Calculated properties

| formula | space group | system | method | remark | substitutional energy [eV] |
|---|---|---|---|---|---|
| zinc-blende ZnSe | F-43m | Al substituting for Zn, 1 in 16 | DFT (PBEsol) | - | 1.00 |
| NbMoS2Se2 | P-6m2 | Cr incorporated on the Mo sublattice, 1 in 4 | rev-vdW-DF2 | - | 0.77 |
| In7PAs6 | R3 | Zn incorporated on the In sublattice (site 1 of 3), 1 in 14 | DFT (PBEsol) | - | 0.59 |
| BaSrTiSnO6 | F-43m | Na incorporated on the Ba sublattice, 1 in 4 | r2SCAN meta-GGA | doubtful: it includes the strain energy of another functional's geometry | 5.06 |
| lithium rhodium silicide LiRh2Si2 | P4/mbm | Sb incorporated on the Si sublattice, 1 in 12 | DFT-LDA | doubtful: it includes the strain energy of another functional's geometry | 2.04 |
| sodium indium selenide NaInSe2 | R-3m | S incorporated on the Se sublattice, 1 in 14 | SevenNet-l3i5 (machine-learned potential) | - | -0.10 |
| sodium barium silicide Na2BaSi4 | Ima2 | Sr incorporated on the Na sublattice (13-fold site), 1 in 8 | DFT (PBE) | - | -0.45 |
| zirconium vanadium nitride ZrVN2 | P-3m1 | Ta incorporated on the Zr sublattice, under -4.5% of biaxial strain in the (0001) plane (on the ordered crystal's own axes), 1 in 9 | PET-MAD-S 1.6 (machine-learned potential) | - | 0.08 |
| BaSnF4 | P4/nmm | Ga substituting for Sn, 1 in 4 | vdW-DF | doubtful: it includes the strain energy of another functional's geometry | 0.92 |
| Nb2CSn MAX phase | P63/mmc | Cl substituting for C, 1 in 8 | r2SCAN meta-GGA | - | 3.46 |
| Si (elemental silicon) | R-3m | Ga on a lattice site, under -2.4% of biaxial strain in the (111) plane, 1 in 32 | PET-OMAD-S (machine-learned potential) | - | 0.37 |
| Ga6As5Bi | Cm | Zn incorporated on the Ga sublattice (site 2 of 6), 1 in 18 | DFT (PBE) | - | 0.24 |
| tantalum molybdenum selenide TaMoSe4 | P-6m2 | Bi incorporated on the Se sublattice (next to 3 Ta), 1 in 16 | r2SCAN meta-GGA | doubtful: it includes the strain energy of another functional's geometry | 2.13 |
| SnGe7 | Cm | Ga substituting for Sn, 1 in 4 | MACE-MPA-0 (machine-learned potential) | - | -0.12 |
| w-boron nitride | P63mc | Si incorporated on the B sublattice, 1 in 18 | DFT-LDA | doubtful: it includes the strain energy of another functional's geometry | 5.87 |
| Hf3TiC2N2 | P4mm | Cl incorporated on the N sublattice (next to 2 Hf and 4 Ti), 1 in 8 | DFT (PBE) | doubtful | 2.37 |